DFT results

With HSE, we obtain for a Si dangling bond (backed by two O and one Si) with added F near the interface of SiO2 on Si(001) (model 2) (0.9 Å deep in a-SiO₂, measured from interface 1) (remark: one site in one model; the defect moves or rebonds away from this site; the site was built around H, so may be tight; a lower structure may be missing; not checked against measurements) a binding energy (positive if bound) relative to interstitial F 7.2 Å into the Si (Fermi level at the VBM of Si) of 1.56 eV, a binding energy (positive if bound) relative to interstitial F 7.2 Å into the Si (Fermi level at mid-gap of Si) of 2.68 eV and a binding energy (positive if bound) relative to interstitial F 7.2 Å into the Si (Fermi level at the CBM of Si) of 3.09 eV.